Calculated properties

Within LDA, W$_{2}$HfSnS$_{8}$ [Pmm2] (remark: doubtful: the cell and its end members may not have kept one structure) is found to have an energy of mixing ΔE$_{mix}$ (reference states: WSnS$_{4}$ and WHfS$_{4}$, both in space group Pmma) of 21.86 meV atom⁻¹.